Calculated properties

According to r²SCAN, TaPt12In3 (space group P4/mmm) has a formation energy of -0.56 eV/atom.
According to r²SCAN, GdAsTe (space group Pnma) has a formation energy of -1.35 eV/atom.
At the r2SCAN+rVV10 level, TiP2S6 (space group Fdd2) shows a formation energy of -0.69 eV/atom.
According to r2SCAN+rVV10, CaCdW2O8 (space group I-4) has a formation energy of -2.50 eV/atom.